{"formula": "Pb2Zn3STe4", "sg": "R3m, No. 160", "case": "at the lattice parameters of Cd2Zn3STe4", "xc": "DFT (PBEsol)", "remark": "doubtful", "electron band mass [m₀]": 0.35}
{"formula": "Rb2Na2Pb4SbAs3", "sg": "Cm, No. 8", "case": "(001) in-plane biaxial strain of +1%", "xc": "DFT (PBEsol)", "remark": "doubtful: the gap is so narrow that the bands may be inverted", "electron band mass [m₀]": 0.25}